| Compound | Symmetry | System | Theory | Remark | Result |
|---|---|---|---|---|---|
| Pd2InO4 (palladium indium oxide) | #15 | substitutional tin impurity at the indium site (Sn(In)), 1 out of 4 | OFR2 | - | N(E) within ~0.4 eV of E_F 0.202 states/eV per atom |
| MgV2O6 (magnesium metavanadate) | #12 | neutral magnesium self-interstitial (Mg(i)), 27-atom host supercell | DFT-PBEsol | - | net spin magnetization integrated over the cell 2 μ_B |
| HfZrPtS6 (hafnium zirconium platinum sulfide) | #156 | neutral vacant sulfur site (Va(S)) (site 6 of 6), 36-atom host supercell | HSE06+D3(BJ) | doubtful: the moment doesn't fit the electron count, so bands are partly filled on this k-mesh | calculated largest gap near E_F 0.333 eV; calculated E_gap (HOMO-LUMO) 0.000 eV; net spin magnetization integrated over the cell 1.5 μ_B; maximum local spin moment 0.169 μ_B |
| intermetallic SrPd4Bi2 | - | (001)-oriented film, ca. 11 Å thick, in the ordered crystal's own setting, outermost Bi sites occupied by Sb | HSE03 | - | N(E) within ~0.2 eV of E_F 0.464 states/eV per atom |
| intermetallic Ga5Al7 | #12 | (100) surface, 13.1 Å thick | DFT-PBEsol | - | workfunction 4.2 eV |
| ZrPbO4 (zirconium lead oxide) | #109 | (100) surface, 10.4 Å thick | DFT-PBEsol | - | conduction band minimum below the vacuum level 6.6 eV |
| Mn2Co2SiGe | P-6m2 | (11-20) surface, 6.0 Å film | DFT-PBEsol | - | workfunction 4.8 eV |
| intermetallic Ti2W3 | #166 | (0001) surface, 9.1 Å thick | DFT (r2SCAN) | - | N(E) within ~0.2 eV of E_F 1.256 states/eV per atom |
| LaCrO3 (lanthanum orthochromite) | #167 | - | TASK | not the ground state | net magnetic moment μ 0.6 μB/atom |
| intermetallic Mg7Au | #225 | - | DFT (r2SCAN) | doubtful | N(E) within ~0.4 eV of E_F 0.454 states/eV per atom |
| intermetallic BaPt2Ga2 | #139 | substitutional strontium impurity at the barium site (Sr(Ba)), 1 out of 5 | SG4 | - | N(E) within ~0.4 eV of E_F 0.529 states/eV per atom |
| MnAlF5 | Cmcm | Si substituting for Al, 1 in 6 | optPBE-vdW | - | net spin magnetization integrated over the cell 29 μ_B; maximum local spin moment 4.452 μ_B |
| Ca2AsH | #129 | - | r2SCAN+rVV10 | - | atomic volume 20 A^3/atom |
| KNa2P (potassium sodium phosphide) | #225 | (110) surface, 7.6 Å thick | HSE12s | doubtful: it includes the strain energy of another functional's geometry | surface energy γ 0.5 J/m2 |
| Cs4BeAs2 (cesium beryllium arsenide) | #166 | - | PBE0+SOC | - | calculated band gap 2.1 eV |
| Cs2OsO2Cl4 | #139 | (100) surface, 7.2 Å thick | DFT-PBEsol | - | conduction band minimum below the vacuum level 4.2 eV |
| GaInAs2 | Pmc21 | (110) surface, 7.2 Å film | optB88-vdW | - | VBM depth below vacuum 5.1 eV |
| intermetallic Y2FeAl6 | #225 | - | DFT-PBEsol | - | atomic volume 18 A^3/atom |
| YAuSi | P-6m2 | - | MS1 | - | N(E) within ~0.4 eV of E_F 0.506 states/eV per atom |
| HfZrS2Te2 | - | neutral vacant tellurium site (Va(Te)) (next to 2 Hf and 1 Zr) in a sheet, vs. pure elements, 36 atoms/cell | PET-OMat-S (machine-learned potential) | - | E_form 1.7 eV |
| Mg3BN3 (magnesium boronitride) | #123 | substitutional lutetium impurity at the magnesium site (Lu(Mg)) (4-fold site), 1 out of 12 | MACE-MPA-0 (machine-learned potential) | - | energy of substitution -2.3 eV |
| Rb3HCl2 | #164 | - | DFT-PBEsol | - | static k value 6 |
| WCr7 | R-3m | - | DFT-PBEsol | - | N(E) within ~0.4 eV of E_F 0.806 states/eV per atom |
| Ta2Mo5 | R-3m | (10-11) surface, 3.8 Å film | DFT (r2SCAN) | - | surface energy γ 3.2 J/m2 |